Computed values

Hf$_{2}$Sr$_{2}$Te$_{5}$Se (Pmc2$_{1}$) by r2SCAN+rVV10 → theoretical E$_{gap}$ 0.09 eV
Th$_{2}$Ni$_{7}$ intermetallic (R$\bar{3}$m) by r2SCAN → theoretical E$_{gap}$ 0.00 eV